Calculated properties

PtPdGeSi (space group Pmn21), Ga substituting for Ge, 12.5% Ga / LAK / density of states within about 0.4 eV of the Fermi level: 0.251 states/eV per atom